clean NiAl(110), reaction BuSH → SH* + C4H9* (BuSH = butanethiol), cell footprint 0.92 nm² by r2SCAN+rVV10 → C–S separation at the saddle point for the bond that breaks 2.66 Å, lower bound on the magnitude of the imaginary vibrational frequency at the transition state 131 cm-1
bare TaN(100), cubic phase, distorted, reaction BuSH → SH* + C4H9* (BuSH = butanethiol), cell footprint 1.54 nm² by r2SCAN+rVV10 (remark: its electronic state is in doubt; the ideal slab's distortion is peculiar to this cell) → C–S separation at the saddle point for the bond that breaks 2.39 Å, lower bound on the magnitude of the imaginary vibrational frequency at the transition state 370 cm-1